Simulation summary

Si-substituted Pca2₁ Hf0.5Zr0.5O2, 3.12% of cation sites, mechanically free, single SQS configuration Zr16Hf15SiO64, uniform polarization flip, spacer layers turn polar and polar layers turn into spacers
functional: DFT (PBEsol)
remark: not checked against measurements
energy of the reversed state relative to the start, with the dopants left in place: 0.2 meV per formula unit
spontaneous polarization (half the charge switched along c): 50.8 μC/cm²

wurtzite AlN doped with 25% B on the cation sites, with the dopants aligned in continuous columns along the c axis, zero stress, Al36B12N48 supercell, homogeneous polarization switching via the layered hexagonal phase
functional: DFT-LDA
remark: not checked against measurements
energy of the reversed state relative to the start, with the dopants left in place: 0.0 meV per formula unit